Fe$_4$ZnAl$_5$ (Pmmm, No. 47) by r2SCAN meta-GGA -> field gradient Vzz (Zn) -3.69 ×10²¹ V/m², field gradient's asymmetry (Zn) 0.30, quadrupole coupling size (Zn) 10.9 MHz, highest NQR line (Zn) 3.21 MHz